{"formula": "Mg2GdYNi8", "sg": "R3m", "xc": "PBE+U", "lattice constant a [Å]": 4.954, "unit-cell parameter c [Å]": 24.21}
{"formula": "ZnIn2PbO6", "sg": "P-6m2", "xc": "GGA-PBE", "crystallographic density D_x [g/cm3]": 7.233, "average nearest-neighbour interatomic distance [Å]": 2.097, "lattice constant a [Å]": 3.657, "unit-cell parameter c [Å]": 11.86, "average of the 5 shortest interatomic distances from the Pb site [Å]": 2.115}
{"formula": "CoAl7", "sg": "Pmmm", "case": "+1% biaxial strain in the (001) plane", "xc": "GGA-PBE", "calculated E_g [eV]": 0.00}
{"formula": "PbCd3Te4", "sg": "R3m", "xc": "DFT-LDA", "formation enthalpy [eV per atom]": -0.28}
{"formula": "HfSnSe2Te2", "case": "two-dimensional structure", "xc": "GGA-PBE", "DOS within ~0.2 eV of E_F [states/eV per atom]": 0.272}
{"formula": "AuBr", "sg": "P42/ncm", "xc": "optB88-vdW", "remark": "doubtful: it includes the strain energy of another functional's geometry", "energy relative to the I41/amd phase [meV atom⁻¹]": -18.26}
{"formula": "K4CuAs2", "sg": "R-3m", "xc": "GGA-PBEsol", "DOS spin polarization near E_F [%]": -32.57, "highest spin magnetic moment among all atomic sites [μB]": 0.156}
{"formula": "SrLaGaO4", "sg": "I4mm", "case": "+1% uniaxial strain along [110]", "xc": "PBE0@PBE", "calculated E_g [eV]": 5.99}